Task: estimate the DFT-r2SCAN result for BaCmSi4N7 [P6_3mc, #186].
Answer: in-plane electron effective mass m*_ab 0.45 m0 and effective electron mass in the c direction 0.66 m0

Task: estimate the DFT-r2SCAN result for LaFeNi4 [P-6m2, #187] (remark: metallic, and in good metals electrons carry most of the heat).
Answer: Pugh's ratio B/G 2.24, speed of sound (longitudinal) 5.16 km/s, transverse sound velocity 2.73 km/s, average acoustic velocity 3.05 km/s, Debye temperature T_D 374 K and minimum lattice thermal conductivity κ_min 1.0 W/(m·K)